Computed values

r2SCAN+rVV10 with HSE06 band edges run on cubic RuSi(100)/rock-salt MgO(100) finished: valence band lineup (RuSi measured from MgO) = 3.24 eV, conduction band lineup (RuSi measured from MgO) = -2.75 eV
r2SCAN+rVV10 run on tetragonal CoGa3(001)/hexagonal CdS(10-10) junction finished: shortest distance across the interface = 2.31 Å, interface dipole Δ = 0.0157 eV